{"formula": "gallium monofluoride", "sg": "P4/nmm", "case": "no spin", "xc": "HSE06", "calculated direct band gap [eV]": 2.92, "ρ [g cm⁻³]": 4.21}
{"formula": "Fe3Ga5O12", "sg": "P-6m2", "xc": "HSE06", "calculated direct band gap [eV]": 3.17}
{"formula": "Cu2MgGeSe4", "sg": "Pmn2_1", "xc": "HSE06", "calculated direct band gap [eV]": 1.37}
{"formula": "ordered Ba0.6Ca0.4O", "sg": "P3", "xc": "r2SCAN", "calculated direct band gap [eV]": 2.29}
{"formula": "LiVF3", "sg": "R3c", "xc": "r2SCAN+U", "calculated direct band gap [eV]": 2.69}
{"formula": "Au5SbS4", "sg": "Cm", "xc": "r2SCAN+rVV10", "calculated direct band gap [eV]": 1.31}
{"formula": "KTaS4", "sg": "P1", "xc": "HSEsol", "calculated direct band gap [eV]": 2.04, "ρ [g cm⁻³]": 3.43}
{"formula": "manganese dioxide", "sg": "P-31m", "xc": "HSE06", "calculated direct band gap [eV]": 2.20, "lab value": "MnO2 (β, P42/mnm): band gap = 0.26 eV"}
{"formula": "Cs4SiTe4", "sg": "P-43m", "xc": "HSE06", "calculated direct band gap [eV]": 2.41}
{"formula": "Ag3ScZrTe5", "sg": "P2_1/m", "xc": "r2SCAN+rVV10", "calculated direct band gap [eV]": 0.34}
{"formula": "HgZn2In4Se9", "sg": "P1", "xc": "HSE06", "calculated direct band gap [eV]": 1.64}
{"formula": "lithium metathiogermanate", "sg": "Cmc2_1", "xc": "HSE06", "calculated direct band gap [eV]": 3.76}
{"formula": "BaFeGaO4", "sg": "Cmc2_1", "xc": "HSE06", "calculated direct band gap [eV]": 4.70}
{"formula": "tribarium tungstate", "sg": "P2_1/c", "xc": "HSE06", "calculated direct band gap [eV]": 4.40, "bandgap calculated with spin–orbit coupling (SOC) [eV]": 4.24}
{"formula": "CsMn2TlSb2", "sg": "P4mm", "xc": "HSE06", "calculated direct band gap [eV]": 0.62}
{"formula": "marcasite-type nickel diselenide", "xc": "r2SCAN+rVV10", "calculated direct band gap [eV]": 0.43}